Simulation summary

- Sr$_{2}$H$_{2}$BrI (P4mm, no. 99): HSEsol calculated minimum direct energy gap 4.330 eV, directionally averaged hole effective mass (harmonic mean) 0.613 mₑ
- MgV$_{2}$O$_{6}$ (C2/m, no. 12): DFT (r2SCAN) (remark: doubtful: a label or description may not fit the structure that was computed) calculated minimum direct energy gap 3.126 eV